Simulation summary

1. LuCoGa5 (P4/mmm): r2SCAN formation energy from the elements -0.4 eV per atom
2. LaZn3Al (I4mm): r2SCAN formation energy from the elements -0.4 eV per atom